Simulation summary

crystal	system	theory	remark	shortest Ti–Si bond length [angstrom]	longest Ti–Si bond length [angstrom]	distance from Ti to the nearest C atom of the adsorbate [angstrom]	largest Ti(surface)–C(adsorbate) bond distance [angstrom]
clean C54-TiSi<sub>2</sub>(001) slab	surface Ti atom (bonded to 8 Si, and to 5 C of the adsorbate; 0.5 Å above the adsorbate-free surface's top heavy atom) beside intact adsorbed CoCp2, surface coverage 0.64 nm⁻²	r2SCAN+rVV10	the thin slab distorts; the surface is metastable, as it has a lower form; partly dissociated, with a bond stretched by over 18%	2.74	3.07	2.33	2.46